We ran DFT-HSE06 on an As-on-Ga antisite in zinc-blende GaAs (space group F4̄3m, #216) and found that its total magnetic moment in charge state +2 is 0 μ_B, its total magnetic moment in charge state +1 is 1 μ_B and its total magnetic moment in charge state 0 is 0 μ_B.
When a Sn-on-Hf substitution complexed with a Hf vacancy in monoclinic HfO₂ (space group P2₁/c, #14) is calculated with DFT-HSE06 (remark: the host may rearrange around Sn_Hf–v_Hf(-2); Sn_Hf–v_Hf can rearrange into a lower defect), the total magnetic moment in charge state -2 is 0 μ_B.